Calculated properties

When the aqueous cleavage of the Si-Si bond of Si(SiH3)F2-SiH3 (a cluster model of silicon) by water (helped by H3PO4) (3 further explicit waters, etchant at 1 mol/L, associative path) is calculated with ωB97M-V/SMD//B3LYP-D4 (remark: this method missed its lab check; the change with temperature is unreliable), the Gibbs energy barrier at 80 °C (largest rise from the reactants or any minimum reached first) is 95.8 kJ/mol, the log10 of the Eyring rate per bond in s⁻¹ (80 °C, 1 mol/L of etchant) is -1.3, the Gibbs energy barrier at 160 °C (largest rise from the reactants or any minimum reached first) is 111.3 kJ/mol and the log10 of the Eyring rate per bond in s⁻¹ (160 °C, 1 mol/L of etchant) is -0.5.
We ran ωB97M-V/SMD//B3LYP-D4 on the cleavage of the Si–O bond of the borosilicate glass model cluster Si(OH)₃-OB(OH)₃⁻ by aqueous HF (3 extra explicit H2O, [etchant] = 1 M, associative pathway) (remark: this method missed its lab check; the change with temperature is unreliable) and found that its Gibbs energy barrier at 80 °C (largest rise from the reactants or any minimum reached first) is 68.8 kJ/mol and its log10 of the Eyring rate per bond in s⁻¹ (80 °C, 1 mol/L of etchant) is 2.7.
We ran ωB97M-V/SMD//B3LYP-D4 on the aqueous cleavage of the Si-O bond of Si(OH)2-O in the ring Si(OH)2O(Si(OH)2O)2 (a cluster model of strained SiO2) by HF with H3O⁺ (associative reaction path, 1 M etchant as a preformed complex, 3 added explicit waters) (remark: this method missed its lab check; the change with temperature is unreliable) and found that its Gibbs energy barrier at 80 °C (largest rise from the reactants or any minimum reached first) is 61.7 kJ/mol and its log10 of the Eyring rate per bond in s⁻¹ (80 °C, 1 mol/L of preassociated etchant) is 3.7.
When the aqueous cleavage of the Si-Si bond of Si(SiH3)(OH)F-SiH3 (a cluster model of silicon) by F⁻ (3 further explicit waters, etchant at 1 mol/L, associative path) is calculated with ωB97M-V/SMD//B3LYP-D4 (remark: this method missed its lab check; the change with temperature is unreliable), the Gibbs energy barrier at 80 °C (largest rise from the reactants or any minimum reached first) is 53.9 kJ/mol and the log10 of the Eyring rate per bond in s⁻¹ (80 °C, 1 mol/L of etchant) is 4.9.